Calculated properties

[r2SCAN] oxygen vacancy with 2 added fluorine atoms near the interface of Al2O3 on Ga-terminated GaAs(001), 0.1 Å into the amorphous Al2O3 from interface 1, the upper cation-terminated (001) face of GaAs against Al2O3 (remark: one site in one model; shallow levels aren't counted): stable charge across the gap of GaAs = 0.00 e